Formula & Space group & Theory & Computed smallest direct gap [eV] \\
\hline
AlAsSiSe & P3m1 & HSE06+D3 & 2.470 \\